Relaxed structures from a DFT study of these cases:
- a Ge dangling bond (backed by two Ge and one Si) with added OH near the interface of SiO2 on relaxed Si0.25Ge0.75(001)
- a Ge dangling bond (backed by two Ge and one Si) near the interface of SiO2 on relaxed Si0.25Ge0.75(001)

They can include metastable forms and reference structures, such as a clean host or a free molecule. Learned potentials proposed many of the starting structures, and made any amorphous part.

A periodic cell (Ge70H4O73Si66), relaxed in r2SCAN:
213
Lattice="11.2212 0 0 0 11.2212 0 0.0683 0.5976 30.4881" pbc="T T T"
O 10.681 5.618 0.165
O 11.16 0.329 0.33
Ge 6.588 1.099 0.405
O 5.381 9.25 0.53
O 3.247 10.772 0.49
Ge 1.647 7.363 0.563
Si 0.989 1.496 0.803
Si 4.887 4.815 0.757
Si 6.747 6.401 0.762
Si 10.069 10.437 0.847
Si 9.693 4.529 0.907
Si 5.958 8.368 1.801
Si 2.72 0.345 1.872
Ge 5.823 2.936 1.899
Ge 3.016 5.817 1.928
Ge 8.328 0.299 1.993
Ge 0.123 8.745 2.003
Ge 11.087 3.048 2.108
Ge 8.368 5.759 2.352
Ge 4.254 1.621 3.257
Ge 1.486 4.413 3.348
Ge 4.357 7.302 3.349
Ge 7.133 9.881 3.324
Ge 9.913 7.283 3.445
Ge 1.584 10.074 3.417
Ge 9.743 1.602 3.528
Ge 7.028 4.232 3.62
Ge 5.624 0.105 4.673
Si 2.889 2.993 4.731
Ge 0.043 0.181 4.814
Ge 0.076 5.799 4.801
Ge 5.618 5.776 4.846
Si 8.52 8.644 4.837
Si 2.949 8.652 4.791
Si 8.476 2.97 4.992
Ge 7.028 1.508 6.184
Ge 1.486 1.627 6.153
Si 4.204 4.367 6.178
Si 9.891 4.397 6.221
Ge 1.509 7.239 6.151
Ge 7.107 7.206 6.173
Si 4.279 10.011 6.174
Si 9.878 9.999 6.208
Ge 2.884 0.181 7.564
Ge 0.065 3.005 7.585
Ge 5.62 2.97 7.558
Ge 2.85 5.775 7.576
Ge 8.492 5.785 7.596
Ge 0.056 8.61 7.582
Ge 5.668 8.625 7.561
Ge 8.475 11.365 7.598
Ge 4.235 1.599 9.029
Ge 9.866 1.592 8.999
Ge 7.074 4.347 8.99
Ge 1.461 4.379 9.026
Ge 4.253 7.209 8.979
Ge 9.856 7.213 9.025
Ge 1.483 9.992 9.01
Ge 7.074 9.978 9.027
Si 2.865 3.009 10.413
Si 8.488 2.981 10.389
Ge 5.631 5.762 10.382
Ge 11.231 5.753 10.421
Si 2.879 8.595 10.395
Si 8.453 8.603 10.41
Ge 0.043 11.387 10.421
Ge 5.655 11.394 10.426
Ge 1.477 1.622 11.805
Ge 7.102 1.614 11.802
Si 9.83 4.339 11.789
Si 4.229 4.381 11.777
Ge 1.467 7.17 11.764
Ge 7.045 7.189 11.776
Si 4.252 9.972 11.765
Si 9.825 9.975 11.752
Ge 11.193 8.551 13.097
Ge 11.247 3.014 13.223
Ge 5.667 3.063 13.168
Ge 2.831 5.724 13.209
Ge 8.429 5.729 13.156
Ge 5.596 8.576 13.19
Ge 2.912 11.39 13.157
Ge 8.498 11.375 13.194
Ge 1.396 9.967 14.428
Ge 4.345 1.612 14.577
Ge 9.848 1.61 14.647
Ge 9.843 7.094 14.559
Ge 4.139 7.197 14.633
Ge 7.094 9.921 14.576
Ge 1.447 4.348 14.731
Ge 7.001 4.465 14.693
Si 8.508 8.527 15.934
Si 2.666 8.601 15.924
Si 2.876 2.867 16.04
Si 8.425 3.021 15.998
Ge 0.084 11.35 15.964
Ge 5.758 11.362 15.988
Ge 11.241 5.82 16.147
Ge 5.549 5.921 16.137
Ge 3.776 10.373 17.033
Si 2.043 0.855 17.134
Si 10.307 9.515 17.116
Si 7.198 1.544 17.333
Si 0.837 7.843 17.263
Si 4.237 4.303 17.373
Si 7.04 7.387 17.413
Ge 9.891 4.215 17.503
H 10.907 3.172 17.997
O 8.385 0.896 18.305
O 7.704 6.269 18.384
O 6.464 8.552 18.438
Si 5.535 2.682 18.517
O 3.248 5.071 18.487
H 3.982 10.027 18.504
O 9.887 9.945 18.656
O 1.869 0.787 18.796
O 1.031 7.724 18.916
O 4.358 1.648 19.025
Si 8.863 5.529 19.228
Si 8.985 11.073 19.386
Si 2.908 1.6 19.738
Si 2.327 4.623 19.745
O 0.843 5.239 19.658
O 9.917 6.664 19.737
O 2.212 3.04 19.844
O 6.288 3.216 19.849
Si 6.631 9.139 19.94
Si 0.294 6.735 19.966
O 7.697 10.344 20.053
O 9.934 0.606 20.486
O 8.147 4.893 20.55
O 5.195 9.681 20.496
Si 6.69 4.304 20.95
O 5.532 5.436 20.972
O 7.102 7.955 20.964
O 2.935 5.114 21.148
O 3.159 1.019 21.213
O 3.912 7.508 21.251
O 0.598 7.186 21.484
Si 4.181 5.969 21.666
Si 4.397 8.974 21.726
Si 10.535 11.449 21.953
O 3.125 9.83 22.208
O 10.003 9.948 22.198
O 0.925 11.413 22.168
O 6.763 3.517 22.344
Si 2.529 11.335 22.381
Si 6.901 7.913 22.572
O 5.515 8.721 22.905
O 9.928 1.232 23.058
O 6.847 6.398 23.125
Si 0.444 6.907 23.063
O 4.199 5.797 23.276
O 8.135 8.555 23.334
O 10.921 5.5 23.352
Si 9.61 9.121 23.514
O 3.03 0.627 23.838
Si 6.504 3.026 23.848
O 1.884 6.925 23.772
O 10.756 8.032 23.773
O 5.125 2.208 24.002
O 7.651 1.965 24.231
Si 9.256 1.946 24.337
O 9.783 3.45 24.376
Si 3.159 6.22 24.443
Si 10.081 4.992 24.637
Si 7.122 5.865 24.635
O 6.528 4.361 24.782
O 9.465 10.049 24.797
Si 4.055 1.36 24.86
O 8.717 5.828 24.852
O 2.764 4.909 25.279
O 3.847 7.284 25.436
O 9.62 1.216 25.736
O 6.452 6.913 25.684
O 3.218 2.396 25.756
O 4.771 11.562 25.924
O 10.96 5.152 25.979
O 0.436 10.818 26.022
Si 10.041 10.905 26
Si 3.221 3.86 26.41
Si 5.122 7.527 26.389
O 5.136 9.107 26.72
O 2.748 10.377 27.047
O 4.643 4.254 27.071
Si 4.363 10.486 27.07
O 9.48 10.282 27.384
Si 1.318 11.039 27.358
O 2.181 3.853 27.618
Si 10.726 5.087 27.569
O 1.307 1.382 27.73
O 4.95 6.76 27.815
O 9.237 5.634 27.917
O 10.938 3.57 28.137
Si 5.229 5.2 28.241
O 6.803 4.844 28.336
O 0.587 6.103 28.25
Si 1.169 2.857 28.365
O 0.607 10.241 28.579
O 4.684 10.83 28.646
Si 10.27 9.765 28.698
O 10.343 8.163 28.866
Si 8.092 5.501 29.056
H 3.575 8.331 29.338
Si 0.19 7.095 29.467
O 4.53 5.014 29.682
O 7.57 6.901 29.74
H 7.639 2.432 29.931
O 1.585 2.804 29.916
O 3.2 9.009 29.922
O 9.513 10.383 29.969
Si 4.235 10.375 30.139
O 8.751 4.572 30.22

A periodic cell (Ge70H4O73Si66, charge -2), relaxed in r2SCAN:
213
Lattice="11.2212 0 0 0 11.2212 0 0.0683 0.5976 30.4881" pbc="T T T"
O 10.54 5.507 0.129
O 3.426 10.855 0.325
O 11.173 0.269 0.403
Ge 6.602 1.115 0.434
Ge 1.743 7.533 0.55
O 5.557 9.424 0.528
Si 1.008 1.446 0.814
Si 4.787 4.83 0.777
Si 6.669 6.39 0.781
Si 9.616 4.451 0.927
Si 10.071 10.366 0.878
Si 2.8 0.258 1.737
Si 5.921 8.401 1.757
Ge 5.775 2.942 1.896
Ge 2.845 5.806 1.877
Ge 8.312 0.246 2.003
Ge 0.063 8.59 1.979
Ge 11.071 2.993 2.127
Ge 8.304 5.723 2.368
Ge 4.226 1.567 3.228
Ge 4.285 7.247 3.277
Ge 7.111 9.832 3.343
Ge 1.556 9.999 3.306
Ge 1.478 4.357 3.36
Ge 9.722 1.554 3.534
Ge 9.844 7.249 3.464
Ge 6.98 4.2 3.638
Si 2.852 2.924 4.728
Si 2.913 8.614 4.738
Ge 5.596 11.289 4.663
Ge 0.051 0.12 4.768
Ge 0.032 5.745 4.785
Ge 5.559 5.764 4.821
Si 8.474 8.591 4.867
Si 8.447 2.933 4.989
Ge 1.456 1.566 6.149
Ge 1.473 7.204 6.118
Si 4.234 9.966 6.149
Ge 6.998 1.472 6.178
Si 4.171 4.327 6.156
Si 9.861 4.362 6.22
Ge 7.048 7.167 6.182
Si 9.865 9.963 6.189
Ge 5.592 2.944 7.547
Ge 0.039 2.964 7.572
Ge 2.817 5.743 7.552
Ge 8.455 5.751 7.589
Ge 0.035 8.573 7.569
Ge 5.62 8.597 7.557
Ge 8.459 11.331 7.582
Ge 2.857 11.353 7.557
Ge 4.207 1.567 9.015
Ge 9.839 1.563 8.994
Ge 1.434 4.348 9.012
Ge 7.046 4.317 8.988
Ge 4.211 7.179 8.973
Ge 9.827 7.185 9.013
Ge 7.045 9.949 9.011
Ge 1.459 9.952 9.008
Si 2.843 2.985 10.403
Si 8.466 2.958 10.389
Ge 5.603 5.74 10.376
Ge 11.208 5.728 10.41
Si 2.852 8.564 10.401
Si 8.428 8.58 10.4
Ge 5.634 11.372 10.415
Ge 11.241 11.358 10.414
Si 9.801 9.953 11.746
Ge 1.456 1.6 11.798
Ge 7.078 1.592 11.797
Si 9.811 4.32 11.786
Si 4.206 4.36 11.772
Ge 1.44 7.144 11.765
Ge 7.02 7.17 11.77
Si 4.232 9.952 11.761
Ge 11.172 8.534 13.093
Ge 5.649 3.048 13.164
Ge 11.233 2.998 13.22
Ge 2.814 5.705 13.207
Ge 8.413 5.718 13.152
Ge 5.581 8.564 13.192
Ge 2.895 11.374 13.155
Ge 8.478 11.359 13.187
Ge 1.376 9.951 14.426
Ge 4.329 1.601 14.579
Ge 9.831 1.594 14.639
Ge 9.824 7.088 14.561
Ge 4.121 7.184 14.632
Ge 7.078 9.917 14.581
Ge 1.435 4.336 14.73
Ge 6.983 4.455 14.687
Si 8.502 8.532 15.939
Si 2.649 8.589 15.926
Si 2.871 2.866 16.046
Si 8.414 3.012 15.989
Ge 0.07 11.342 15.963
Ge 5.748 11.361 16.001
Ge 11.233 5.817 16.143
Ge 5.544 5.921 16.137
Ge 3.759 10.366 17.032
Si 2.03 0.854 17.126
Si 10.3 9.514 17.132
Si 7.201 1.548 17.344
Si 0.826 7.834 17.275
Si 4.244 4.302 17.378
Si 7.032 7.398 17.41
Ge 9.883 4.209 17.485
H 10.892 3.166 17.991
O 8.394 0.907 18.316
O 7.711 6.289 18.38
O 6.456 8.563 18.439
Si 5.536 2.681 18.531
O 3.266 5.078 18.499
H 3.95 10.019 18.506
O 9.887 9.955 18.675
O 1.853 0.795 18.79
O 1.028 7.708 18.929
O 4.355 1.624 18.98
Si 8.863 5.523 19.208
Si 8.987 11.086 19.403
Si 2.917 1.589 19.72
O 0.858 5.218 19.659
O 9.925 6.638 19.744
O 2.248 3.039 19.85
Si 2.35 4.623 19.758
O 6.229 3.193 19.905
Si 6.622 9.152 19.942
Si 0.302 6.709 19.979
O 7.688 10.359 20.054
O 9.925 0.628 20.505
O 8.139 4.869 20.51
O 5.184 9.691 20.494
Si 6.692 4.3 20.969
O 5.542 5.439 21.002
O 7.099 7.97 20.96
O 3.188 0.996 21.18
O 2.949 5.121 21.161
O 3.919 7.515 21.256
O 0.612 7.14 21.497
Si 4.19 5.981 21.694
Si 4.392 8.986 21.733
Si 10.543 11.487 21.975
O 3.114 9.839 22.21
O 10.055 9.969 22.2
O 0.939 11.477 22.163
O 6.85 3.545 22.368
Si 2.544 11.359 22.378
Si 6.912 7.945 22.575
O 5.519 8.744 22.9
O 9.921 1.266 23.076
O 6.888 6.431 23.12
Si 0.467 6.885 23.087
O 4.21 5.824 23.299
O 8.141 8.629 23.305
O 10.971 5.474 23.408
Si 9.636 9.135 23.508
O 10.745 8.007 23.745
O 3.066 0.68 23.803
O 1.909 6.954 23.785
Si 6.538 3.076 23.876
O 5.142 2.283 23.953
O 7.683 2.026 24.302
Si 9.291 1.96 24.401
O 9.853 3.451 24.482
Si 3.186 6.263 24.485
Si 7.145 5.919 24.649
Si 10.119 5.008 24.711
Si 4.103 1.403 24.833
O 6.532 4.421 24.791
O 8.741 5.84 24.846
O 9.536 10.051 24.794
O 2.781 4.95 25.309
O 3.885 7.348 25.437
O 6.486 7.008 25.647
O 3.243 2.421 25.731
O 9.672 1.18 25.76
O 4.894 11.602 25.805
O 0.529 10.797 26.01
Si 10.133 10.872 26.017
O 10.97 5.248 26.051
Si 3.223 3.87 26.429
Si 5.16 7.61 26.408
O 5.21 9.194 26.693
O 4.64 4.25 27.086
O 2.893 10.642 27.053
Si 4.521 10.625 27.079
O 9.578 10.215 27.376
Si 1.392 11.082 27.366
O 2.164 3.842 27.615
O 1.192 1.421 27.707
Si 10.735 5.165 27.655
O 5.021 6.759 27.768
O 9.224 5.663 27.972
O 10.912 3.619 28.158
Si 5.242 5.217 28.238
O 6.807 4.822 28.314
Si 1.125 2.88 28.373
O 0.611 6.126 28.354
O 5.062 11.24 28.503
O 0.696 10.232 28.558
Si 10.363 9.739 28.721
O 10.405 8.157 28.961
Si 8.065 5.478 29.09
O 3.878 9.265 29.218
Si 0.237 7.083 29.645
O 4.535 5.031 29.673
O 7.509 6.862 29.774
H 3.186 8.814 29.771
O 1.541 2.789 29.92
O 9.559 10.419 29.934
Si 4.545 10.559 29.935
H 7.677 2.393 29.952
O 8.644 4.501 30.254

A periodic cell (Ge70H4O73Si66, charge -2), relaxed in r2SCAN:
213
Lattice="11.2212 0 0 0 11.2212 0 0.0683 0.5976 30.4881" pbc="T T T"
O 10.497 5.546 0.063
H 3.624 8.461 0.095
O 11.088 0.315 0.319
O 3.574 11.182 0.417
Ge 6.676 1.145 0.515
Ge 1.619 7.32 0.467
O 5.308 9.292 0.498
Si 4.777 4.793 0.721
Si 6.652 6.361 0.695
Si 0.932 1.465 0.808
Si 10.066 10.349 0.826
Si 9.595 4.47 0.895
Si 5.899 8.34 1.727
Si 2.735 0.378 1.801
Ge 5.654 2.913 1.924
Ge 2.885 5.762 1.885
Ge 0.101 8.637 1.944
Ge 8.335 0.153 2.045
Ge 11.021 3.018 2.107
Ge 8.271 5.74 2.314
Ge 4.135 1.596 3.321
Ge 4.29 7.239 3.272
Ge 7.023 9.795 3.334
Ge 1.585 10.017 3.299
Ge 1.423 4.378 3.352
Ge 9.841 7.266 3.41
Ge 9.69 1.574 3.529
Ge 6.987 4.168 3.588
Ge 0.026 0.114 4.748
Ge 5.572 0.092 4.672
Si 2.913 8.608 4.737
Si 2.807 2.989 4.763
Ge 5.547 5.723 4.797
Ge 0.011 5.779 4.771
Si 8.454 8.595 4.828
Si 8.416 2.926 4.996
Ge 1.42 1.577 6.141
Ge 7.043 7.149 6.149
Ge 1.457 7.22 6.114
Si 4.228 9.966 6.147
Ge 6.971 1.473 6.199
Si 4.148 4.347 6.181
Si 9.848 4.367 6.203
Si 9.829 9.966 6.171
Ge 5.633 8.597 7.531
Ge 2.835 11.358 7.549
Ge 0.021 2.982 7.571
Ge 5.567 2.954 7.564
Ge 8.447 5.75 7.586
Ge 2.81 5.777 7.553
Ge 11.227 8.584 7.564
Ge 8.457 11.343 7.575
Ge 4.183 1.569 9.023
Ge 9.827 1.569 8.994
Ge 7.034 4.324 8.995
Ge 1.432 4.364 9.007
Ge 4.217 7.197 8.97
Ge 9.812 7.188 9.02
Ge 1.437 9.958 9.007
Ge 7.047 9.952 9
Si 2.833 2.996 10.409
Si 8.46 2.964 10.387
Ge 11.206 5.743 10.413
Ge 5.601 5.753 10.381
Si 2.853 8.583 10.393
Si 8.423 8.589 10.405
Ge 5.629 11.375 10.411
Ge 11.243 11.377 10.413
Si 9.811 9.959 11.744
Ge 1.447 1.611 11.806
Ge 7.069 1.6 11.803
Si 9.8 4.338 11.781
Si 4.208 4.361 11.779
Ge 1.45 7.158 11.764
Ge 7.018 7.181 11.777
Si 4.22 9.966 11.762
Ge 11.177 8.543 13.099
Ge 2.905 11.403 13.147
Ge 11.23 3.02 13.217
Ge 5.655 3.066 13.182
Ge 2.826 5.715 13.211
Ge 8.41 5.727 13.158
Ge 5.577 8.578 13.193
Ge 8.488 11.372 13.184
Ge 1.385 9.971 14.425
Ge 4.333 1.611 14.595
Ge 9.837 1.613 14.646
Ge 9.83 7.089 14.571
Ge 4.13 7.197 14.645
Ge 7.087 9.924 14.583
Ge 1.443 4.345 14.734
Ge 6.987 4.469 14.719
Si 8.513 8.528 15.938
Si 2.648 8.602 15.93
Si 8.416 3.026 16.002
Ge 0.076 11.355 15.971
Ge 5.768 11.374 16.007
Si 2.883 2.883 16.058
Ge 11.239 5.83 16.151
Ge 5.558 5.938 16.157
Ge 3.771 10.379 17.031
Si 2.041 0.868 17.134
Si 10.307 9.508 17.113
Si 0.821 7.845 17.269
Si 7.218 1.548 17.353
Si 4.256 4.312 17.393
Si 7.053 7.413 17.438
Ge 9.896 4.218 17.5
H 10.899 3.181 18.033
O 8.438 0.939 18.325
O 7.719 6.304 18.429
Si 5.551 2.681 18.526
O 3.297 5.098 18.536
O 6.501 8.582 18.483
H 3.963 10.031 18.507
O 9.884 9.935 18.662
O 1.864 0.817 18.805
O 1.031 7.73 18.93
O 4.372 1.631 19.011
Si 8.877 5.523 19.236
Si 9.021 11.093 19.384
Si 2.93 1.603 19.733
O 0.886 5.24 19.694
Si 2.376 4.638 19.782
O 9.938 6.632 19.799
O 2.269 3.055 19.889
O 6.247 3.193 19.907
Si 0.32 6.732 19.982
Si 6.669 9.184 19.972
O 7.724 10.4 20.081
O 9.997 0.611 20.475
O 8.16 4.857 20.55
O 5.226 9.713 20.528
Si 6.713 4.275 20.985
O 5.577 5.428 21.048
O 7.152 8.02 21.018
O 3.179 1.003 21.204
O 2.972 5.131 21.197
O 3.976 7.515 21.279
O 0.656 7.192 21.497
Si 4.223 5.979 21.716
Si 4.427 8.994 21.747
Si 10.564 11.449 21.946
O 3.128 9.822 22.211
O 10.048 9.936 22.171
O 0.948 11.433 22.215
O 6.827 3.5 22.391
Si 2.559 11.337 22.386
Si 6.933 7.983 22.622
O 5.535 8.774 22.942
O 9.9 1.223 23.029
Si 0.498 6.917 23.073
O 6.888 6.463 23.159
O 4.23 5.834 23.33
O 11.003 5.499 23.372
O 8.147 8.654 23.405
Si 9.66 9.145 23.512
O 3.098 0.623 23.827
O 1.926 6.985 23.81
O 10.759 8.011 23.761
Si 6.553 3.046 23.908
O 5.167 2.242 24.072
O 7.689 1.979 24.335
Si 9.302 1.952 24.334
O 9.79 3.468 24.292
Si 3.199 6.282 24.497
Si 10.112 4.992 24.621
Si 7.163 5.919 24.665
O 6.575 4.409 24.808
O 8.766 5.859 24.84
O 9.645 10.106 24.774
Si 4.078 1.364 24.887
O 2.772 4.971 25.324
O 3.905 7.354 25.472
O 9.796 1.25 25.71
O 3.164 2.403 25.712
O 6.506 6.981 25.707
O 10.955 5.082 25.986
Si 10.205 10.934 26.003
O 4.782 11.571 25.951
O 0.595 10.794 26.106
Si 3.187 3.852 26.405
Si 5.172 7.571 26.458
O 5.21 9.14 26.866
O 4.624 4.178 27.058
Si 4.499 10.567 27.22
O 9.55 10.319 27.349
O 2.889 10.434 27.311
Si 1.411 11.008 27.501
O 2.148 3.833 27.615
Si 10.69 5.026 27.574
O 1.324 1.358 27.83
O 5.007 6.684 27.797
O 9.181 5.519 27.908
O 10.908 3.509 28.138
Si 5.211 5.13 28.224
O 0.528 6.057 28.24
O 6.767 4.702 28.33
Si 1.154 2.847 28.4
O 0.609 10.198 28.647
Si 10.268 9.736 28.683
O 5.026 11.142 28.654
O 10.293 8.131 28.802
Si 8.041 5.382 29.051
Si 0.117 7.051 29.461
O 4.482 4.93 29.647
H 7.433 2.273 29.749
O 7.514 6.793 29.694
O 9.47 10.353 29.933
O 1.532 2.846 29.957
O 2.885 8.915 30.072
O 8.643 4.436 30.237
Si 5.092 11.344 30.296

A periodic cell (Ge70H4O73Si66, charge -2), relaxed in r2SCAN:
213
Lattice="11.2212 0 0 0 11.2212 0 0.0683 0.5976 30.4881" pbc="T T T"
O 10.476 5.548 0.055
O 11.104 0.285 0.338
O 3.587 11.132 0.416
Ge 6.669 1.17 0.509
Ge 1.578 7.303 0.544
O 5.485 9.337 0.463
Si 4.777 4.797 0.726
Si 6.65 6.359 0.703
Si 0.945 1.445 0.809
Si 10.054 10.342 0.847
Si 9.592 4.462 0.893
Si 5.892 8.345 1.706
Si 2.749 0.351 1.797
Ge 5.648 2.918 1.929
Ge 2.892 5.756 1.902
Ge 8.315 0.157 2.041
Ge 0.054 8.622 1.985
Ge 11.027 3.008 2.096
Ge 8.269 5.727 2.316
Ge 4.138 1.584 3.319
Ge 4.284 7.255 3.266
Ge 7.022 9.78 3.335
Ge 1.573 10.008 3.299
Ge 1.421 4.369 3.352
Ge 9.816 7.248 3.441
Ge 9.685 1.571 3.521
Ge 6.977 4.17 3.594
Ge 0.021 0.115 4.746
Si 2.901 8.606 4.741
Ge 5.572 11.3 4.672
Si 2.805 2.98 4.758
Ge 5.54 5.733 4.792
Ge 11.229 5.765 4.778
Si 8.442 8.594 4.845
Si 8.412 2.922 4.992
Ge 1.416 1.574 6.141
Ge 1.451 7.213 6.115
Si 4.221 9.961 6.149
Ge 6.969 1.467 6.194
Si 4.146 4.346 6.172
Si 9.842 4.358 6.207
Ge 7.032 7.146 6.16
Si 9.83 9.964 6.172
Ge 5.623 8.594 7.537
Ge 0.017 2.976 7.573
Ge 5.565 2.95 7.558
Ge 8.444 5.745 7.588
Ge 2.806 5.769 7.551
Ge 11.226 8.58 7.564
Ge 8.452 11.34 7.574
Ge 2.831 11.354 7.55
Ge 4.181 1.568 9.02
Ge 9.822 1.564 8.995
Ge 7.031 4.319 8.995
Ge 1.426 4.36 9.007
Ge 4.21 7.191 8.972
Ge 9.808 7.186 9.02
Ge 7.041 9.949 9
Ge 1.435 9.954 9.009
Si 2.829 2.993 10.408
Si 8.457 2.961 10.388
Ge 5.598 5.748 10.379
Ge 11.203 5.741 10.413
Si 2.849 8.579 10.394
Si 8.418 8.586 10.405
Ge 5.626 11.374 10.411
Ge 11.239 11.372 10.412
Si 9.807 9.956 11.743
Ge 1.444 1.608 11.803
Ge 7.066 1.597 11.804
Si 9.797 4.335 11.78
Si 4.205 4.358 11.778
Ge 1.447 7.155 11.765
Ge 7.013 7.177 11.776
Si 4.218 9.963 11.761
Ge 11.174 8.541 13.099
Ge 2.902 11.4 13.145
Ge 11.228 3.019 13.216
Ge 5.651 3.063 13.182
Ge 2.825 5.713 13.212
Ge 8.406 5.724 13.158
Ge 5.576 8.576 13.191
Ge 8.486 11.37 13.184
Ge 1.382 9.969 14.424
Ge 4.33 1.608 14.595
Ge 9.836 1.612 14.645
Ge 9.827 7.087 14.571
Ge 4.128 7.197 14.644
Ge 7.085 9.922 14.583
Ge 1.442 4.343 14.733
Ge 6.982 4.466 14.719
Si 8.512 8.526 15.937
Si 2.646 8.6 15.929
Si 8.414 3.025 16
Ge 0.073 11.352 15.971
Ge 5.765 11.373 16.006
Si 2.881 2.882 16.058
Ge 11.238 5.828 16.149
Ge 5.557 5.938 16.157
Ge 3.768 10.377 17.031
Si 2.038 0.866 17.133
Si 10.306 9.505 17.112
Si 0.819 7.843 17.267
Si 7.216 1.547 17.351
Si 4.255 4.311 17.392
Si 7.051 7.413 17.437
Ge 9.894 4.217 17.497
H 10.896 3.181 18.034
O 8.437 0.937 18.323
O 7.716 6.306 18.43
Si 5.551 2.681 18.525
O 3.297 5.098 18.537
O 6.501 8.584 18.483
H 3.96 10.028 18.507
O 9.883 9.934 18.662
O 1.861 0.818 18.804
O 1.031 7.729 18.929
O 4.371 1.63 19.007
Si 8.877 5.523 19.232
Si 9.021 11.092 19.381
Si 2.929 1.603 19.728
O 0.886 5.24 19.699
Si 2.376 4.638 19.784
O 9.938 6.631 19.799
O 2.27 3.055 19.892
O 6.243 3.189 19.911
Si 0.319 6.732 19.981
Si 6.669 9.185 19.971
O 7.724 10.399 20.083
O 9.998 0.612 20.472
O 8.161 4.854 20.545
O 5.227 9.714 20.53
Si 6.716 4.272 20.983
O 7.151 8.019 21.017
O 5.579 5.425 21.053
O 3.181 1 21.198
O 2.974 5.131 21.198
O 3.978 7.515 21.279
O 0.654 7.198 21.496
Si 4.224 5.978 21.716
Si 4.429 8.993 21.747
Si 10.565 11.453 21.942
O 3.131 9.822 22.215
O 10.043 9.943 22.175
O 0.949 11.431 22.21
O 6.841 3.499 22.391
Si 2.56 11.337 22.381
Si 6.933 7.981 22.62
O 5.536 8.772 22.943
O 9.906 1.231 23.024
Si 0.5 6.926 23.072
O 6.89 6.462 23.159
O 4.231 5.836 23.331
O 11.007 5.508 23.375
O 8.147 8.651 23.404
Si 9.657 9.147 23.512
O 3.094 0.634 23.821
O 1.929 6.997 23.807
O 10.763 8.02 23.762
Si 6.563 3.047 23.907
O 5.178 2.239 24.064
O 7.702 1.984 24.343
Si 9.315 1.959 24.332
O 9.803 3.474 24.297
Si 3.2 6.291 24.495
Si 10.118 5.001 24.626
Si 7.165 5.919 24.665
O 6.578 4.409 24.808
O 8.768 5.862 24.841
O 9.632 10.103 24.78
Si 4.079 1.374 24.875
O 2.768 4.985 25.328
O 3.908 7.364 25.468
O 9.823 1.253 25.702
O 3.172 2.418 25.702
O 6.507 6.981 25.707
O 4.771 11.574 25.941
O 10.958 5.096 25.991
Si 10.218 10.934 25.994
O 0.611 10.771 26.08
Si 3.189 3.863 26.404
Si 5.175 7.577 26.454
O 5.215 9.148 26.856
O 4.625 4.191 27.057
Si 4.516 10.577 27.215
O 2.901 10.437 27.349
O 9.588 10.339 27.358
Si 1.417 11.023 27.468
O 2.151 3.834 27.614
Si 10.693 5.038 27.579
O 1.303 1.369 27.78
O 5.001 6.696 27.796
O 9.186 5.535 27.912
O 10.907 3.519 28.139
Si 5.212 5.142 28.225
O 6.77 4.719 28.32
O 0.541 6.057 28.25
Si 1.149 2.849 28.389
O 0.65 10.21 28.647
O 5.041 11.158 28.641
Si 10.297 9.744 28.689
O 10.327 8.141 28.787
Si 8.041 5.394 29.052
Si 0.125 7.05 29.472
O 4.486 4.937 29.648
O 7.512 6.8 29.7
H 7.446 2.306 29.759
H 2.465 9.667 29.83
O 1.536 2.807 29.941
O 9.491 10.349 29.935
O 8.637 4.436 30.232
Si 5.121 11.341 30.289
O 2.907 8.988 30.351
